According to optB88-vdW//rev-vdW-DF2, the conversion of adsorbed CH2C(O)CHC(CH)O and adsorbed oxygen into adsorbed CH2C(O)CHC(C)O and adsorbed OH on Co(0001) (remark: not checked against measurements) has a reaction energy at infinite separation of the adsorbed species of 0.41 eV.
At the RPBE//rev-vdW-DF2 level, the elementary step AlH2I* → AlHI* + H* at the Al/Ni-terminated (110) surface of NiAl (remark: this method puts whole depositions too far uphill) shows a reaction energy at infinite separation of the adsorbed species of -0.26 eV.
At the r2SCAN+rVV10//rev-vdW-DF2 level, Ru(C2H5)(CO)2* dissociation into Ru(CO)2* and C2H5* on Ru(0001) (remark: this method puts whole depositions too far uphill) shows a reaction energy at infinite separation of the adsorbed species of -0.12 eV.
According to optB88-vdW//rev-vdW-DF2, the splitting of surface-bound BHOCH(CH2N(CH3)2)(CH3) into surface-bound BOCH(CH2N(CH3)2)(CH3) and one hydrogen adatom on the (111) face of copper (remark: not checked against measurements) has a reaction energy at infinite separation of the adsorbed species of 0.06 eV.
According to r2SCAN+rVV10//rev-vdW-DF2, the reaction Ir(CH2CHCH2)(CH2CCH2)* → Ir(CH2CHCH2)* + CH2CCH2* on Ir(111) (remark: this method puts whole depositions too far uphill) has a reaction energy at infinite separation of the adsorbed species of 0.05 eV.
According to optB88-vdW//rev-vdW-DF2, the reaction cyclo[CCCHCHCH]* → cyclo[CCCCHCH]* + H* on Sc/Si-terminated ScSi(010) (axes c < a < b) (remark: not checked against measurements) has a reaction energy at infinite separation of the adsorbed species of 0.20 eV.
At the rev-vdW-DF2 on r2SCAN+rVV10 geometries level, the reaction Zr-O + HF → Zr-F + H-O of one molecule with one Zr-O bond in amorphous Zr2Al2O7 (at one 2.03 Å bond picked for a low transition state, with the attacked Zr bonded to 7 O, and the leaving O to 1 Al and 2 Zr at angles of 104° and 129° to the bond) (remark: the same calculation in r2SCAN+rVV10 missed its lab check on reaction energies; a learned potential made the glass; other bonds change too; the search is unsure in glasses with a metal; the molecule falls apart with no barrier; the attacked bond doesn't fully break) shows an overall reaction energy from the free gas molecule and guest-free glass to the product (negative if downhill) of -0.61 eV.
According to r2SCAN+rVV10, the reaction P=O + H2O → P(OH)-OH of one molecule with one P=O bond in borophosphosilicate glass with three B and two P to 14 Si (modelled as Si28B6P4O75) (at one 1.45 Å bond picked for a low transition state, with the attacked P bonded to 4 O, and the double bond's O to 1 P) (remark: this method missed its lab check on reaction energies; the glass is a bond-switching model) has an overall reaction energy from the free gas molecule and guest-free glass to the product (negative if downhill) of 0.26 eV.
At the r2SCAN+rVV10 level, the reaction Co(C5H5)(CO)* → Co(C5H5)* + CO* (further dissociation; following CoCp(CO)2 → Co(C5H5)(CO)* + CO*; the grafted Co is bonded to three Rh of the surface) on bare Rh(111) (0.99 nm² cell) (remark: not checked against measurements; r2SCAN+rVV10's magnetism here may be an artefact) shows a ΔrE of -0.03 eV and a ΔE_rxn, product at the best site found of -0.22 eV.
At the rev-vdW-DF2 level, SiH2I(ads) → SiH2(ads) + I(ads) on tetragonal MoSi2(110) (Mo/Si termination) (remark: not checked against measurements) shows a reaction energy at infinite separation of the adsorbed species of -0.40 eV.
At the r2SCAN+rVV10//rev-vdW-DF2 level, the reaction Mo(cyclo[CCHCHCHCHCH])* → Mo* + cyclo[CCHCHCHCHCH]* on Mo/N-terminated β-Mo2N(001) (remark: this method puts whole depositions too far uphill) shows a reaction energy at infinite separation of the adsorbed species of 0.38 eV.
According to RPBE//r2SCAN+rVV10, the etch step HBr(g) → Br (on 1 Al) + H (on 1 O) (HBr splitting its H-Br bond, starting over Al and O) on clean α-Al2O3(1-102) surface (supercell cross-section 1.22 nm²) (remark: not checked against measurements) has an E(product) − E(separated reactants) of -1.42 eV.
According to optB88-vdW//rev-vdW-DF2, the reaction CH3N(C)CHCHN(CH2)CH2* → CH2N(CH2)CHCH* + CH3NC* on Ni-terminated δ-Ni2Si(100) (axes b < a < c) (remark: not checked against measurements) has a reaction energy at infinite separation of the adsorbed species of -0.42 eV.
At the optB88-vdW//rev-vdW-DF2 level, the reaction CH3NCH2CHN(CH2)CH3* → CH3N(CH2)CHCHNCH3* + H* on Co/Si-terminated CoSi(100) (remark: not checked against measurements) shows a reaction energy at infinite separation of the adsorbed species of 0.01 eV.
According to rev-vdW-DF2 on r2SCAN+rVV10 geometries, the reaction P-O + H2O → P-OH + H-O of one molecule with one P-O bond in P2O5-SiO2 glass with an atomic ratio Si:P of 8:1 (model composition Si32P4O74) (at one 1.58 Å bond picked for a low transition state and for a low product, with the attacked P bonded to 4 O, and the leaving O to 1 P and 1 Si at an angle of 147° to the bond) (remark: the same calculation in r2SCAN+rVV10 missed its lab check on reaction energies; the glass is a bond-switching model; other bonds change too) has an overall reaction energy from the free gas molecule and guest-free glass to the product (negative if downhill) of -0.70 eV.
According to rev-vdW-DF2, MoH* + H* -> Mo* + H2* on molybdenum(111) (remark: this method puts whole depositions too far uphill) has a reaction energy at infinite separation of the adsorbed species of 0.96 eV.
At the rev-vdW-DF2 level, the reaction AlH(N(CH3)2)2* → AlH(N(CH3)2)* + N(CH3)2* on Al/Sc-terminated Al3Sc(111) (remark: this method puts whole depositions too far uphill) shows a reaction energy at infinite separation of the adsorbed species of 0.18 eV.
According to HSE06-D3(BJ)//r2SCAN+rVV10, the etch step *OH + *OH → *O + H2O(g) (H2O forming from OH and a neighbouring OH; once the site has reacted with 2 HCl) on bare SrO-terminated tetragonal SrTiO3(001) (1.21 nm^2 surface supercell) (remark: not checked against measurements; the initial surface may have a lower form) has an energy of reaction with the products at infinite separation of 1.54 eV.
At the r2SCAN+rVV10 level, the reaction [C4H10O3P]H* + Hf(NMe2)4 → [C4H10O3P]Hf(NMe2)3* + HNMe2 (Hf(NMe2)4 = tetrakis(dimethylamido)hafnium) at a full inhibitor layer of butylphosphonic acid (bound by BuPO3H2 + OH* → PC4H10O3* + H2O; 4.5 per nm²) on hydroxylated (-111) surface of monoclinic ZrO2, with 4.5 bridging OH groups per nm² (simulation cell cross-section 1.33 nm²) (remark: not checked against measurements; a product has no bond to the surface, and might desorb; other bonds change too; the reference layer relaxed to a lower form) shows a reaction energy to the adsorbed products, relative to the separated reactants of -1.70 eV.
According to ωB97M-V//r2SCAN+rVV10, the reaction O-H* + HfCp(NMe2)3 → O-Hf(C5H5)(NMe2)2* + HNMe2 (HfCp(NMe2)3 = (cyclopentadienyl)tris(dimethylamido)hafnium) at a full inhibitor layer of methanethiol (bound by MeSH + OH* → CH3S* + H2O; 3.3 per nm²) on amorphous HfO2 with 6.7×10¹⁴ OH/cm² (simulation cell cross-section 1.19 nm²) (remark: not checked against measurements; one patch of a glass that a learned potential made) has a reaction energy from the separated reactants to the separated products of -0.78 eV.
According to rev-vdW-DF2//r2SCAN+rVV10, the reaction Ru(chd)(CO)2* + H2 → Ru(chd)(CO)(H2)* + CO (with the co-reactant's H-H bond parted) on amorphous Si3N4 with 4.3 NH2 and 4.3 NH per nm², carrying the product of Ru(chd)(CO)3 → Ru(chd)(CO)2* + CO (simulation cell cross-section 1.16 nm²) (remark: not checked against measurements; its edge-sharing tetrahedra may be unusually reactive; one patch of a glass that a learned potential made; the slab has a lower form) has a reaction energy to the adsorbed products, relative to the separated reactants of 1.18 eV, a reaction energy from the separated reactants to the separated products of 1.45 eV and an energy of desorption of the volatile product of 0.27 eV.
According to optB88-vdW//rev-vdW-DF2, NH2(ad) + O(ad) → NH(ad) + OH(ad) on TiSi2(021) (C49 phase, Si termination, a < c < b) (remark: not checked against measurements) has a reaction energy at infinite separation of the adsorbed species of 0.53 eV.
At the r2SCAN+rVV10 level, the reaction [C6H5N]H* + Ru(EtCp)2 → [C6H5N]Ru(EtCp)* + EtCpH (Ru(EtCp)2 = bis(ethylcyclopentadienyl)ruthenium) at a full inhibitor layer of aniline (bound by aniline + OH* → C6H6N* + H2O; 3.9 per nm²) on amorphous Ta2O5 with 4.7×10¹⁴ OH/cm² (simulation cell cross-section 1.27 nm²) (remark: not checked against measurements; a spectator ligand has slipped on or left its metal; one patch of a glass that a learned potential made; the slab has a lower form) shows a reaction energy to the adsorbed products, relative to the separated reactants of 2.48 eV.
According to optB88-vdW//rev-vdW-DF2, *Ta(NH2)F5 → *Ta(HF)(NH)F4 on ε-TaN(10-11) (N-terminated) (remark: this method puts whole depositions too far uphill; a bond is so stretched that an adsorbate may be little more than its pieces) has a reaction energy at infinite separation of the adsorbed species of 0.63 eV.